Computed values

Ti$_{3}$InO$_{6}$ [No. 146]
functional: PBE+rVV10L
remark: doubtful: it includes the strain energy of another functional's geometry
alloy formation enthalpy from the R$\bar{3}$c parent compounds In$_{2}$O$_{3}$ and Ti$_{2}$O$_{3}$: 92.14 meV/atom